Simulation summary

DFT (r2SCAN) predicts that Ni substituting for Mn in Mn in Fm-3m (1 in 27) (remark: doubtful) has a density of states within about 0.4 eV of the Fermi energy of 1.333 states/eV per atom.